Computed values

crystal  symmetry  lab value  method  low-frequency dielectric constant
BaPdO<sub>3</sub>  P6<sub>3</sub>mc  -  r²SCAN  15.0
WO(P<sub>2</sub>O<sub>7</sub>)  C2/m  -  r²SCAN and r²SCAN+rVV10  9.6
chromium tantalate  I4<sub>1</sub>md  CrTaO4 (P42/mnm): static permittivity = 9.7 (ceramic, at 4 GHz)  r²SCAN+U and HSE06  26.5
BaPtTeO<sub>6</sub>  P312  -  r²SCAN  9.3
barium tellurate  P2<sub>1</sub>/c  -  r²SCAN  10.0
NaTa<sub>3</sub>O<sub>8</sub>  Ibam  -  r²SCAN  42.4
α-SrCr<sub>2</sub>O<sub>4</sub>  -  -  r²SCAN+U and HSE06  9.6
Ag<sub>3</sub>CuS<sub>2</sub>  I4<sub>1</sub>/a  -  r²SCAN  16.4
HgCdAsBr  Pmma  -  r²SCAN and r²SCAN+rVV10  9.8
ZnScInS4  Imma  -  r²SCAN  14.4
CaMg4S5  C2/m  -  r²SCAN  15.1
BiCrF<sub>6</sub>  R-3  -  r²SCAN+U and HSE06  9.2
ZnGa<sub>2</sub>Te<sub>2</sub>Se<sub>2</sub>  C2  -  r²SCAN and r²SCAN+rVV10  10.9
ordered Ba<sub>0.5</sub>Sr<sub>0.25</sub>Ca<sub>0.25</sub>Te  P2/m  -  r²SCAN and r²SCAN+rVV10  11.2
C<sub>4</sub>H<sub>8</sub>ClLiO<sub>2</sub>  P2<sub>1</sub>2<sub>1</sub>2<sub>1</sub>  -  r²SCAN and r²SCAN+rVV10  3.4
MnOF  C2/m  -  r²SCAN+U and HSE06  9.7